Simulation summary

cubic ruthenium zirconium germanide (Ru₄ZrGe₃) (space group Im-3m, cubic) by r²SCAN+D3(BJ) → E_f -0.4 eV/atom
tetragonal Ti-Nb compound TiNb₇ (space group P4/mmm, tetragonal) by hybrid DFT (HSE06) → E_f 0.0 eV/atom
rhombohedral silver cadmium tin bromide (Ag₂CdSnBr₆) (space group R3, rhombohedral) by PBEsol+D3(BJ) (remark: doubtful: it includes the strain energy of another functional's geometry) → E_f -0.8 eV/atom
rhombohedral cadmium gallium oxide (Cd₂Ga₂O₅) (space group R3m, rhombohedral) by hybrid DFT (HSE06) → E_f -1.4 eV/atom
tetragonal Sc-Nb-Sn compound ScNbSn (space group P4/nmm, tetragonal) by DFT (LDA) (remark: doubtful: it includes the strain energy of another functional's geometry) → E_f -0.5 eV/atom
tetragonal Fe-Pt-Cu compound FePtCu₂ (space group P4mm, tetragonal) by TM (remark: doubtful: it includes the strain energy of another functional's geometry) → E_f 0.0 eV/atom
triclinic InZnAgTe₂Se (space group P1, triclinic) by DFT (LDA) (remark: doubtful: it includes the strain energy of another functional's geometry) → E_f -0.3 eV/atom
monoclinic AlGaInSbP₄ (space group Pm, monoclinic) by PET-OMat-S (machine-learned potential) → E_f -0.1 eV/atom
Cd2Mg5O7 (space group R3m) by DFT (PBEsol) → E_f -2.1 eV/atom
tetragonal magnesium tantalum antimonide (MgTaSb) (space group P4/nmm, tetragonal) by MS-B86bl → E_f -0.1 eV/atom
monoclinic strontium magnesium sulfide (SrMg₄S₅) (space group C2/m, monoclinic) by BLYP (remark: doubtful: it includes the strain energy of another functional's geometry) → E_f -1.6 eV/atom
rhombohedral calcium gold hydride (CaAuH₃) (space group R3m, rhombohedral) by hybrid DFT (HSE06) → E_f -0.3 eV/atom